DFT results

DD-PBE0 on HSE06 geometries run on wurtzite AlN (P63mc), Zr on Al's site next to a vacancy of N, charge -1, spin 1/2, about Cs symmetry, nucleus: Al with 3 N at 1.91 to 1.95 Å, 2.75 Å from the atom with the most spin (remark: the isotropic part lacks core polarization) finished: ²⁷Al isotropic hyperfine coupling constant = -45.4 MHz, axial part b of the aluminum-27 hyperfine interaction (A∥ = A_iso + 2b) = -2.51 MHz
HSE06 run on alpha-Al2O3 (R-3c), C on Al's site next to Ge on Al's site, charge +1, spin 1/2, about C3 symmetry, nucleus: Al with 6 O at 1.79 to 2.16 Å, 3.14 Å from the atom with the most spin, mean of 3 alike (remark: the isotropic part lacks core polarization) finished: ²⁷Al isotropic hyperfine coupling constant = 15.2 MHz, axial part b of the aluminum-27 hyperfine interaction (A∥ = A_iso + 2b) = 1.45 MHz